{"formula": "(110)-oriented silicon with hydrogen surface termination outside the reaction site", "case": "band of the bend of SiH bonded to three Si (6 modes per cell) at the reacting site after the step SiHCl3(g) → SiHCl2* + Cl* (at two bonded surface atoms (bare Si and bare Si)), 1.3 nm² surface cell", "xc": "GGA-PBEsol", "remark": "not checked against measurements; the product may have lower forms; rough, from few k-points", "integrated IR absorption intensity per cell, summed over both in-plane polarisations [km/mol]": 1400}
{"formula": "α-cristobalite SiO2(101) with 4.9 single silanols per nm²", "case": "band of the bend of OH bonded to Si (mixed with the rock of CH3 bonded to C; the highest in wavenumber of 3 such; one mode per cell) at the reacting site after the step O-H* + Mo(NtBu)2(NMe2)2 → O-Mo(NtBu)2(NMe2)* + HNMe2, 1.6 nm² cell", "xc": "r2SCAN+rVV10", "remark": "not checked against measurements; the product may have lower forms", "infrared band strength per cell for out-of-plane polarisation [km/mol]": 28}
{"formula": "β-Si3N4(0001) with 6.0 NH2 and 6.0 NH per nm²", "case": "band of the C-H stretch of CH3 bonded to N (the lower in wavenumber of 2 such; 2 modes per cell) at the reacting site after the step N-H* + SiMe2(NMe2)2 → N-SiMe2(NMe2)* + HNMe2, 1.5 nm² cell", "xc": "r2SCAN+rVV10", "remark": "not checked against measurements; the product may have lower forms", "infrared band strength per cell for out-of-plane polarisation [km/mol]": 120}
{"formula": "Ge(100)-(2×1):H with one H bonded to each Ge of every dimer", "case": "band of the antisymmetric deformation of CH3 bonded to N (12 modes per cell) at the reacting site after the step Ge-H* + Hf(NMe2)4 → Ge-Hf(NMe2)3* + HNMe2, 1.3 nm² surface cell", "xc": "GGA-PBEsol", "remark": "not checked against measurements; the product may have lower forms; rough, from few k-points", "integrated IR absorption intensity per cell, summed over both in-plane polarisations [km/mol]": 150}
{"formula": "hydroxylated monoclinic HfO2(001), with 7.6 bridging OH per nm²", "case": "band of the bend of OH bonded to two Hf (the 2nd highest in wavenumber of 3 such; one mode per cell) at the reacting site before the step O-H* + SiMe3(NMe2) → O-SiMe3* + HNMe2, 1.1 nm² cell", "xc": "r2SCAN+rVV10", "remark": "not checked against measurements", "infrared band strength per cell for out-of-plane polarisation [km/mol]": 11}
{"formula": "hydroxylated α-Al2O3(0001) surface with 15.3 bridging OH groups per nm²", "case": "band of the O-H stretch of OH bonded to two Al (the lower in wavenumber of 2 such; one mode per cell) at the reacting site before the step O-H* + O-HfCl3* → (O)2HfCl2* + HCl (earlier: HfCl4 binds at O-H and loses Cl as HCl), 1.4 nm² surface cell", "xc": "r2SCAN+rVV10", "remark": "not checked against measurements", "infrared band strength per cell for out-of-plane polarisation [km/mol]": 11}
{"formula": "bare Ru(0001)", "case": "band of the bend of CH bonded to two C and Ru (the 6th highest in wavenumber of 7 such; 2 modes per cell) at the reacting site after the step aniline → NHPh* + H* (aniline dissociates at a bond to H), 1.0 nm² cell", "xc": "rev-vdW-DF2", "remark": "not checked against measurements; the product may have lower forms", "infrared band strength per cell for out-of-plane polarisation [km/mol]": 0.1}
{"formula": "bare AlN(10-10)", "case": "band of the antisymmetric C-H stretch of CH3 bonded to Si (the higher in wavenumber of 2 such; 2 modes per cell) at the reacting site after the step SiMe3(NMe2) → SiMe3* + NMe2*, 0.9 nm² surface cell", "xc": "r2SCAN+rVV10", "remark": "not checked against measurements; the product may have lower forms", "infrared band strength per cell for out-of-plane polarisation [km/mol]": 0.1}
{"formula": "hydroxylated bixbyite In2O3(111), with 3.4 bridging OH per nm²", "case": "band of the bend of OH bonded to three In (the lower in wavenumber of 2 such; 3 modes per cell), 1.8 nm² cell", "xc": "GGA-PBEsol", "remark": "not checked against measurements; rough, from few k-points", "integrated IR absorption intensity per cell, summed over both in-plane polarisations [km/mol]": 490}
{"formula": "4H-SiC(0001) covered with hydrogen except at the reacting site", "case": "band of the bend of SiH bonded to three C (2 modes per cell) at the reacting site before the step Cl* + H* → HCl(g) (at two neighbouring top atoms (Si-Cl and Si-H)), 1.0 nm² surface cell", "xc": "rev-vdW-DF2", "remark": "not checked against measurements; less sure, as it couples to atoms that were held", "infrared band strength per cell for out-of-plane polarisation [km/mol]": 0.0}
{"formula": "pristine Al(111)", "case": "band of the Al-Cl stretch of Cl bonded to Al (one mode per cell) at the reacting site after the step HfCl4 → HfCl3* + Cl*, 1.1 nm² surface cell", "xc": "rev-vdW-DF2", "remark": "not checked against measurements; the product may have lower forms", "infrared band strength per cell for out-of-plane polarisation [km/mol]": 13}